Formula & Case & Method & Remark & Result \\
\hline
AlN(0001) surface terminated by NH$_2$ on three quarters of the top Al and by NH$_3$ on the remaining quarter & butanethiol adsorbed, 1.00 nm² supercell & transition-state theory on optB88-vdW//r2SCAN+rVV10 & not checked against measurements; the polar slab has an unscreened field & Arrhenius activation energy of molecular desorption at 250 °C 0.55 eV; log10(k$_{des}$/s⁻¹) for molecular desorption at 150 °C 10.5; log10(k$_{des}$/s⁻¹) for molecular desorption at 250 °C 11.8; log10(k$_{des}$/s⁻¹) for molecular desorption at 350 °C 12.6; log10(k$_{des}$/s⁻¹) for molecular desorption at 450 °C 13.2 \\
bare W(110) & (cyclopentadienyl)tris(dimethylamido)hafnium adsorbed on a full inhibitor layer of 2,2,6,6-tetramethyl-3,5-heptanedione (enol) (bound by Hthd → C11H19O2* + ½ H2; 1.3 per nm²), less one molecule per cell,, 1.48 nm² cell & transition-state theory on optB88-vdW//r2SCAN+rVV10 & not checked against measurements; with estimated vibrations & Arrhenius activation energy of molecular desorption at 250 °C 2.36 eV; log10(k$_{des}$/s⁻¹) for molecular desorption at 150 °C -4.1; log10(k$_{des}$/s⁻¹) for molecular desorption at 250 °C 1.3; log10(k$_{des}$/s⁻¹) for molecular desorption at 350 °C 4.9 \\